Simulation summary

Crystal, Theory, Remark, Result
TaN(11-20) [P-6m2] contact on NdBO3(101) [Pnma], r2SCAN+rVV10 with HSE06 band edges, this method failed a lab check: a barrier's change between two metals on one substrate; 4f levels left out, φ_Bn 2.01 eV; φ_Bp 4.41 eV
Ga2AsSb(110) with a Lu3Si5 overlayer, r2SCAN with HSE06 band edges, this method failed a lab check: a barrier's change between two contacts on one III–V crystal; this method failed a lab check: a barrier's change between two nitrides or other such compounds on Si or Ge, φ_Bn -0.03 eV; φ_Bp 0.44 eV
InGaAs2(001) with a ScSn2 overlayer, r2SCAN with HSE06 band edges, this method failed its lab check, φ_Bn -0.46 eV; φ_Bp 0.98 eV
CdSe(10-10) with a Sr overlayer, r2SCAN with HSE06 band edges, this method failed a lab check: a barrier's change between two contacts on one III–V crystal; this method failed a lab check: a barrier's change between two nitrides or other such compounds on Si or Ge, φ_Bn -0.43 eV; φ_Bp 1.85 eV
a-Zr0.7Si0.3O1.71N0.19 deposited on 4H-SiC, r2SCAN with hybrid band edges, a learned potential made the glass; this method failed a lab check: barrier for electrons, electron tunneling barrier 0.722 eV
TaN(10-11) [P-62m] contact on CuBSe2(101) [I-42d], r2SCAN+rVV10 with HSE06 band edges, this method failed a lab check: a barrier's change between two metals on one substrate, φ_Bn 1.68 eV; φ_Bp 0.66 eV
GaP(110) with a MoSi2 overlayer, r2SCAN with HSE06 band edges, this method failed a lab check: a barrier's change between two contacts on one III–V crystal; this method failed a lab check: a barrier's change between two nitrides or other such compounds on Si or Ge, φ_Bn 1.13 eV; φ_Bp 1.11 eV
I41md NbAs(001) on Pnma CaMnO3(010), r2SCAN+rVV10 with HSE06 band edges, this method failed a lab check: a barrier's change between two metals on one substrate, φ_Bn -0.37 eV; φ_Bp 2.28 eV
Os(0001)/ML GaTe junction, r2SCAN+rVV10 with HSE06 band edges, "this method failed a lab check: a barrier's change between two contacts, against spectra", φ_Bn 0.794 eV; φ_Bp 1.328 eV
Ge(111) with a Pd2Ge overlayer, r2SCAN with HSE06 band edges, -, φ_Bn 0.63 eV; φ_Bp 0.03 eV
"Er3Si5 on Si(111), with segregated B", r2SCAN with HSE06 band edges, this method failed its lab check; 4f levels left out, φ_Bn 0.15 eV; φ_Bp 0.97 eV
TaS2(0001) [P63/mmc] contact on CdCl2(0001) [R-3m], r2SCAN+rVV10 with HSE06 band edges, this method failed a lab check: a barrier's change between two metals on one substrate, φ_Bn 2.12 eV; φ_Bp 2.74 eV